Calculated properties

[r2SCAN meta-GGA] Ca-Ni-Sn compound Ca₂NiSn₂ [C2/m, monoclinic], (001)-oriented surface, outermost layer Ca, subsurface Sn: mean tensile surface stress (τ_11 + τ_22)/2 = 0.9 N/m